Computed values

formula & space group & system & functional & remark & result \\
\hline
FeCo4Ga5 & P4/mmm, tetragonal & - & r2SCAN meta-GGA & doubtful & N(E) within ~0.2 eV of EF 0.446 states/eV per atom; electron spin polarization in an energy window around EF -14.63 %; largest atomic spin magnetic moment 2.628 μ_B \\
La2Y3ScS9 & P3m1, trigonal & - & SevenNet-0+D3(BJ) (machine-learned potential) & - & minimum optical phonon frequency ω_min at the Γ point (imaginary modes negative) 45.29 cm⁻¹ \\
Ni2Mo2AgCu3 & P4mm & - & PET-OMat-S (machine-learned potential) & - & elastic tensor component C44 87.69 GPa; Poisson's ratio (Voigt–Reuss–Hill average) 0.327; longitudinal acoustic velocity (polycrystalline average) 5.100 km s⁻¹; transverse elastic wave velocity in the polycrystal 2.585 km s⁻¹; Debye temperature ΘD from the average sound velocity 364.7 K \\
Zr3Si4C7 & R3m, rhombohedral & - & HSE06 hybrid DFT & - & calculated smallest direct gap 1.524 eV \\
CaIr2In2 & I4/mmm, tetragonal & initially I4/mmm & r2SCAN meta-GGA & - & volume per atom 21.7 A^3/atom \\
Sc2GeSe4 & P-1, triclinic & - & PET-OMat-S (machine-learned potential) & - & B0 46 GPa \\
ZrVNi2Si4 & P4mm, tetragonal & - & r2SCAN meta-GGA & - & volume per atom 13.7 A^3/atom \\
Nb3Ga2 & P4/mbm, tetragonal & lattice fixed to that of Hf3Ga2 & HSE03 & - & calculated band gap Eg 0.00 eV \\
MnFe3B4 & Pmm2, orthorhombic & - & DFT-LDA & - & N(E) within ~0.2 eV of EF 0.732 states/eV per atom; electron spin polarization in an energy window around EF -40.65 %; arithmetic mean of the Voigt and Reuss shear moduli 155.8 GPa; VRH Young's modulus 402.4 GPa; largest atomic spin magnetic moment 1.290 μ_B; E_MAE (easy axis > 0) -0.056 meV atom⁻¹ \\
La3In2Ga & P-3m1, trigonal & -0.8% biaxial strain parallel to (11-20) & MACE-MPA-0 (machine-learned potential) & - & volume per atom 29.3 A^3/atom \\
L10 AuCu & P4/mmm & - & HSE06 hybrid DFT & - & N(E) within ~0.2 eV of EF 0.239 states/eV per atom \\
Ta5Mn3 & P4/mmm & - & MACE-MPA-0 (machine-learned potential) & - & B0 260 GPa \\